compound & space group & theory & cell volume per atom [Å³ per atom] \\
\hline
cubic MgW$_{5}$Se$_{8}$ & F$\bar{4}$3m & LDA & 20.7 \\